Calculated properties

formula; space group; method; result
CrB-type YGe; -; r²SCAN; "αV/3 at 300 K (r2SCAN, full QHA) 12.6 ppm/K; degree of cancellation of the positive thermal expansivity contribution by negative-γ phonon modes at T = 300 K (r2SCAN meta-GGA) 0.00 %; minimum eigenvalue of the thermal expansion tensor at T = 300 K calculated with r2SCAN 3.2 ppm/K; maximum directional CTE α_max (r2SCAN, 300 K) 18.9 ppm/K"
Sc3Ni8Ag; R3m; r²SCAN; "αV/3 at 300 K (r2SCAN, full QHA) 11.8 ppm/K; degree of cancellation of the positive thermal expansivity contribution by negative-γ phonon modes at T = 300 K (r2SCAN meta-GGA) 0.00 %"
Ti5Te4; No. 87; r²SCAN; "αV/3 at 300 K (r2SCAN, full QHA) 17.3 ppm/K; degree of cancellation of the positive thermal expansivity contribution by negative-γ phonon modes at T = 300 K (r2SCAN meta-GGA) 0.00 %; minimum eigenvalue of the thermal expansion tensor at T = 300 K calculated with r2SCAN 10.5 ppm/K; maximum directional CTE α_max (r2SCAN, 300 K) 25.8 ppm/K"
MoZn7; No. 225; r²SCAN; "αV/3 at 300 K (r2SCAN, full QHA) 17.3 ppm/K; degree of cancellation of the positive thermal expansivity contribution by negative-γ phonon modes at T = 300 K (r2SCAN meta-GGA) 0.00 %"